r²SCAN predicts that AgYTe2 (P3m1) has a compression modulus of 46 GPa.

GGA-PBE gives Al2Pt3PdSc2 (Pn-3m, No. 224) a compression modulus of 149 GPa.

r²SCAN predicts that Ru2CeP2 (I4/mmm, No. 139) has a compression modulus of 139 GPa.

GGA-PBE predicts that V5B2P (I4/mcm, No. 140) has a compression modulus of 240 GPa.